{"compound": "orthorhombic WAu₅", "space_group": "Cmmm", "method": "HSE06", "enthalpy of formation [eV atom⁻¹]": 0.46}
{"compound": "monoclinic Si₆CSn₅", "space_group": "C2", "method": "PET-OMAD-S (machine-learned potential)", "enthalpy of formation [eV atom⁻¹]": 0.23}
{"compound": "tetragonal LuAgF₄", "space_group": "P4/mmm", "method": "HSE06", "enthalpy of formation [eV atom⁻¹]": -3.19}
{"compound": "Ru6Zn4SiGe", "space_group": "C2/m", "method": "SevenNet-l3i5 (machine-learned potential)", "enthalpy of formation [eV atom⁻¹]": -0.13}
{"compound": "tetragonal Al₄PAs₂Sb", "space_group": "I-4", "method": "optB88-vdW", "remark": "doubtful: it includes the strain energy of another functional's geometry", "enthalpy of formation [eV atom⁻¹]": -0.51}
{"compound": "orthorhombic Y₅SbBi₄", "space_group": "Immm", "method": "PBEsol", "enthalpy of formation [eV atom⁻¹]": -1.01}
{"compound": "orthorhombic CoPtGeSi", "space_group": "Pmc2₁", "method": "rMS-RPBEl", "remark": "doubtful: it includes the strain energy of another functional's geometry", "enthalpy of formation [eV atom⁻¹]": -0.51}
{"compound": "rhombohedral CsBaN₃O₆", "space_group": "R3", "method": "MACE-MPA-0 (machine-learned potential)", "enthalpy of formation [eV atom⁻¹]": -1.19}
{"compound": "trigonal Hg₄BiSb₇", "space_group": "P3m1", "method": "PBEsol", "enthalpy of formation [eV atom⁻¹]": 0.03}
{"compound": "monoclinic Au₂Ga₂Se₃Te", "space_group": "C2", "method": "SOGGA", "enthalpy of formation [eV atom⁻¹]": -0.23}
{"compound": "monoclinic Cs₂AgAuCd₂Se₄", "space_group": "C2/m", "method": "r2SCAN", "enthalpy of formation [eV atom⁻¹]": -0.86}
{"compound": "tetragonal BeZnPb₂As₄", "space_group": "I-4", "method": "HSE06", "enthalpy of formation [eV atom⁻¹]": -0.10}